Calculated properties

Lu2(BO3)F3 (space group R32, no. 155); r2SCAN, of the electrons alone, at long wavelengths; RI 1.648; birefringence Δn 0.030
Ca(N3)2 (calcium azide) (space group C2/m, no. 12); r2SCAN, of the electrons alone, at long wavelengths; RI 1.636; birefringence Δn 0.530
Cs3Pb2F7 (space group Cmc2_1, no. 36); r2SCAN, of the electrons alone, at long wavelengths; RI 1.613; birefringence Δn 0.024
Pb2HgO2F2 (space group C2/m); r2SCAN, of the electrons alone, at long wavelengths; RI 2.050; birefringence Δn 0.171